Calculated properties

the gas-phase reaction CH3CH2NH2 → C2H4 + NH3 / r2SCAN-D4//PBE0-D3(BJ) / heat of reaction, ΔH, at 298 K 65.9 kJ/mol
silylation channel of the gas-phase WO2Cl2 + Si2Cl6 reaction leading to WO2(SiCl3)Cl + SiCl4 / ωB97M-V//ωB97X-D3(BJ) (remark: not checked against measurements) / reaction enthalpy ΔHr (298 K) 25.5 kJ/mol / Gibbs free energy change for the reaction at 100 °C and 1 bar 24.0 kJ/mol / Gibbs free energy change for the reaction at 200 °C and 1 bar 23.7 kJ/mol / Gibbs free energy change for the reaction at 300 °C and 1 bar 23.5 kJ/mol / Gibbs free energy change for the reaction at 400 °C and 1 bar 23.2 kJ/mol
gas-phase ligand exchange PtH2(MeCp)(CH3) + AlH3 → PtH3(MeCp) + AlH2(CH3) / ωB97M-V//ωB97X-D3(BJ) (remark: not checked against measurements) / reaction enthalpy ΔHr (298 K) -69.6 kJ/mol / Gibbs free energy change for the reaction at 100 °C and 1 bar -80.6 kJ/mol / Gibbs free energy change for the reaction at 200 °C and 1 bar -83.6 kJ/mol / Gibbs free energy change for the reaction at 300 °C and 1 bar -86.6 kJ/mol / Gibbs free energy change for the reaction at 400 °C and 1 bar -89.6 kJ/mol
gas-phase formation of SiH3OOH and HN(CH3)2 from SiH3N(CH3)2 and H2O2 by protonolysis / ωB97M-V//ωB97X-D3(BJ) / reaction enthalpy ΔHr (298 K) -31.0 kJ/mol / Gibbs free energy change for the reaction at 100 °C and 1 bar -32.7 kJ/mol / Gibbs free energy change for the reaction at 200 °C and 1 bar -33.2 kJ/mol / Gibbs free energy change for the reaction at 300 °C and 1 bar -33.8 kJ/mol / Gibbs free energy change for the reaction at 400 °C and 1 bar -34.4 kJ/mol
gas-phase GeH4 activation by PtCl2(CO) through oxidative addition to yield PtH(GeH3)Cl2(CO) / PW6B95-D3(BJ)//ωB97X-D3(BJ) (remark: the same calculation in ωB97M-V missed its lab check on transition metals' reaction enthalpies; a species has a lower, rearranged form; the bond is only partly broken in the product) / reaction enthalpy ΔHr (298 K) -116.4 kJ/mol
gas-phase protolysis Sc(Me-amd)Cp2 + CH3OH → Sc(Me-amd)(CH3O)Cp + CpH, Me-amd: N,N'-dimethylacetamidinate / PW6B95-D3(BJ)//ωB97X-D3(BJ) (remark: the same calculation in ωB97M-V missed its lab check on transition metals' reaction enthalpies) / reaction enthalpy ΔHr (298 K) 27.7 kJ/mol
the gas-phase protolysis Ir(hfac)(CO)2 + N2H4 → Ir(NH2NH)(CO)2 + Hhfac, Hhfac: hexafluoroacetylacetone (enol), hfac: hexafluoroacetylacetonate / PW6B95-D3(BJ)//ωB97X-D3(BJ) (remark: the same calculation in ωB97M-V missed its lab check on transition metals' reaction enthalpies) / reaction enthalpy ΔHr (298 K) 77.0 kJ/mol
gas-phase ligand exchange Ru(CH3)Cp(CO)2 + AlCl3 → RuCpCl(CO)2 + Al(CH3)Cl2 / PW6B95-D3(BJ)//ωB97X-D3(BJ) (remark: not checked against measurements) / reaction enthalpy ΔHr (298 K) 36.6 kJ/mol
the gas-phase addition RuOF4 + H2S → Ru(OH)(SH)F4 / PW6B95-D3(BJ)//ωB97X-D3(BJ) (remark: not checked against measurements; spin-contaminated) / reaction enthalpy ΔHr (298 K) -40.3 kJ/mol
gas-phase ligand exchange Ir(hfac)(CO)2 + Zn(C2H5)2 → Ir(C2H5)(CO)2 + Zn(C2H5)(hfac), hfac: hexafluoroacetylacetonate / PW6B95-D3(BJ)//ωB97X-D3(BJ) (remark: not checked against measurements) / reaction enthalpy ΔHr (298 K) 8.1 kJ/mol
gas-phase formation of Ta(CH3)3(OH)2 and HCl from Ta(CH3)3(OH)Cl and H2O by protonolysis / CCSD(T)//ωB97X-D3(BJ) (remark: the same calculation in ωB97M-V missed its lab check on transition metals' reaction enthalpies) / reaction enthalpy ΔHr (298 K) 18.4 kJ/mol
the gas-phase protolysis Nb(CH3O)5 + HI → Nb(CH3O)4I + CH3OH / PBE0-D3(BJ)//ωB97X-D3(BJ) (remark: the same calculation in ωB97M-V missed its lab check on transition metals' reaction enthalpies) / reaction enthalpy ΔHr (298 K) -39.8 kJ/mol
gas-phase formation of AlH2Cl and HCl from AlHCl2 and H2 by protonolysis / ωB97M-V//ωB97X-D3(BJ) / reaction enthalpy ΔHr (298 K) 144.5 kJ/mol / Gibbs free energy change for the reaction at 100 °C and 1 bar 136.7 kJ/mol / Gibbs free energy change for the reaction at 200 °C and 1 bar 134.9 kJ/mol / Gibbs free energy change for the reaction at 300 °C and 1 bar 133.2 kJ/mol / Gibbs free energy change for the reaction at 400 °C and 1 bar 131.7 kJ/mol
gas-phase HI activation by IrCl3 through oxidative addition to yield IrHCl3I / PBE0-D3(BJ)//ωB97X-D3(BJ) (remark: the same calculation in ωB97M-V missed its lab check on transition metals' reaction enthalpies; strong spin-orbit coupling is left out) / reaction enthalpy ΔHr (298 K) -76.3 kJ/mol
SiF4 + SiH(CH3)3 → SiHF3 + SiF(CH3)3 (gas-phase ligand exchange) / PW6B95-D3(BJ)//ωB97X-D3(BJ) (remark: not checked against measurements) / reaction enthalpy ΔHr (298 K) -11.8 kJ/mol
ZrH3Cl + BH3 → ZrH4 + BH2Cl (gas-phase ligand exchange) / PBE0-D3(BJ)//ωB97X-D3(BJ) (remark: not checked against measurements) / reaction enthalpy ΔHr (298 K) 122.0 kJ/mol
the gas-phase oxidative addition Rh(hfac)(CO) + Si2H6 → Rh(SiH3)2(hfac)(CO), hfac: hexafluoroacetylacetonate / PW6B95-D3(BJ)//ωB97X-D3(BJ) (remark: the same calculation in ωB97M-V missed its lab check on transition metals' reaction enthalpies; the bond is only partly broken in the product) / reaction enthalpy ΔHr (298 K) -199.3 kJ/mol
reaction CpIn(g) + HI(g) → InI(g) + C5H6(g) / ωB97M-V//ωB97X-D3(BJ) / reaction enthalpy ΔHr (298 K) -43.7 kJ/mol / Gibbs free energy change for the reaction at 100 °C and 1 bar -51.8 kJ/mol / Gibbs free energy change for the reaction at 200 °C and 1 bar -53.7 kJ/mol / Gibbs free energy change for the reaction at 300 °C and 1 bar -55.4 kJ/mol / Gibbs free energy change for the reaction at 400 °C and 1 bar -57.1 kJ/mol
IrF6 + GeH3 → IrF5 + GeH3F (abstraction, gas phase) / PW6B95-D3(BJ)//ωB97X-D3(BJ) (remark: the same calculation in ωB97M-V missed its lab check on transition metals' reaction enthalpies; a ground state's spin is unsure; strong spin-orbit coupling is left out) / reaction enthalpy ΔHr (298 K) -209.4 kJ/mol
the gas-phase protolysis Pt(CH3)2(CO)2 + CH3CH2OH → Pt(CH3CH2O)(CH3)(CO)2 + CH4 / r2SCAN-D4//ωB97X-D3(BJ) (remark: the same calculation in ωB97M-V missed its lab check on transition metals' reaction enthalpies) / reaction enthalpy ΔHr (298 K) -28.7 kJ/mol
gas-phase protolysis MoO2(acac)2 + HCOOH → MoO2(HCOO)(acac) + Hacac, Hacac: acetylacetone (enol), acac: acetylacetonate / PBE0-D3(BJ)//ωB97X-D3(BJ) (remark: the same calculation in ωB97M-V missed its lab check on transition metals' reaction enthalpies) / reaction enthalpy ΔHr (298 K) 19.2 kJ/mol
gas-phase formation of Ti(CH3O)2F2 and HF from Ti(CH3O)F3 and CH3OH by protonolysis / PW6B95-D3(BJ)//ωB97X-D3(BJ) (remark: the same calculation in ωB97M-V missed its lab check on transition metals' reaction enthalpies) / reaction enthalpy ΔHr (298 K) 29.6 kJ/mol
the gas-phase oxidative addition Rh(C2H4)Cp + H2S → RhH(C2H4)Cp(SH) / ωB97M-V//ωB97X-D3(BJ) (remark: this method missed its lab check on transition metals' reaction enthalpies) / reaction enthalpy ΔHr (298 K) -113.6 kJ/mol / Gibbs free energy change for the reaction at 100 °C and 1 bar -56.0 kJ/mol / Gibbs free energy change for the reaction at 200 °C and 1 bar -40.4 kJ/mol / Gibbs free energy change for the reaction at 300 °C and 1 bar -25.1 kJ/mol / Gibbs free energy change for the reaction at 400 °C and 1 bar -9.8 kJ/mol
gas-phase protolysis Ir(EtCp)(CO)2 + N2H4 → Ir(NH2NH)(CO)2 + EtCpH, EtCpH: 1-ethylcyclopentadiene / PBE0-D3(BJ)//ωB97X-D3(BJ) (remark: the same calculation in ωB97M-V missed its lab check on transition metals' reaction enthalpies) / reaction enthalpy ΔHr (298 K) 90.8 kJ/mol
the gas-phase protolysis Rh(CH2CHCHCH2)Cp + HCl → Rh(CH2CHCHCH2)Cl + CpH / ωB97M-V//ωB97X-D3(BJ) (remark: this method missed its lab check on transition metals' reaction enthalpies) / reaction enthalpy ΔHr (298 K) 97.8 kJ/mol / Gibbs free energy change for the reaction at 100 °C and 1 bar 81.5 kJ/mol / Gibbs free energy change for the reaction at 200 °C and 1 bar 77.6 kJ/mol / Gibbs free energy change for the reaction at 300 °C and 1 bar 73.9 kJ/mol / Gibbs free energy change for the reaction at 400 °C and 1 bar 70.4 kJ/mol
gas-phase reaction Ru(cyclo[CHCHCHCHN])(EtCp) + SiH(OSiH3)3 → RuH(cyclo[CHCHCHCHN]) + Si(OSiH3)3(cyclo[C(CH2CH3)CHCHCHCH]), second reactant: a molecular model of a hydride; surface modeled: silica / PW6B95-D3(BJ)//ωB97X-D3(BJ) (remark: not checked against measurements) / reaction enthalpy ΔHr (298 K) 344.9 kJ/mol
Hf(CH3)I3 + Al(CH3)3 → Hf(CH3)2I2 + Al(CH3)2I (gas-phase ligand exchange) / PBE0-D3(BJ)//ωB97X-D3(BJ) (remark: not checked against measurements) / reaction enthalpy ΔHr (298 K) 20.8 kJ/mol
protolysis of V(N(CH3)2)4 by HCOOH in the gas phase, giving V(N(CH3)2)3(HCOO) and HN(CH3)2 / PW6B95-D3(BJ)//ωB97X-D3(BJ) (remark: the same calculation in ωB97M-V missed its lab check on transition metals' reaction enthalpies) / reaction enthalpy ΔHr (298 K) -66.4 kJ/mol
the gas-phase ligand exchange Mo(N(CH3)2)4 + SiH2I2 → Mo(N(CH3)2)3I + SiH2IN(CH3)2 / r2SCAN-D4//ωB97X-D3(BJ) (remark: not checked against measurements) / reaction enthalpy ΔHr (298 K) -66.4 kJ/mol
the gas-phase protolysis Ga(C2H5)2(NH2) + NH3 → Ga(C2H5)(NH2)2 + C2H6 / CCSD(T)//ωB97X-D3(BJ) / reaction enthalpy ΔHr (298 K) -53.9 kJ/mol
reaction CpIn(g) + CH3CH2OH(g) → In(CH3CH2O)(g) + C5H6(g) / ωB97M-V//ωB97X-D3(BJ) / reaction enthalpy ΔHr (298 K) 69.0 kJ/mol / Gibbs free energy change for the reaction at 100 °C and 1 bar 62.5 kJ/mol / Gibbs free energy change for the reaction at 200 °C and 1 bar 61.5 kJ/mol / Gibbs free energy change for the reaction at 300 °C and 1 bar 60.7 kJ/mol / Gibbs free energy change for the reaction at 400 °C and 1 bar 60.1 kJ/mol
gas-phase formation of InBrCl2 and HCl from InCl3 and HBr by protonolysis / r2SCAN-D4//ωB97X-D3(BJ) / reaction enthalpy ΔHr (298 K) -18.3 kJ/mol